Ir3Co (space group Imm2), Au substituting for Co, 1 in 9 by DFT (r2SCAN) (remark: doubtful: it includes the strain energy of another functional's geometry) -> energy of substitution 1.37 eV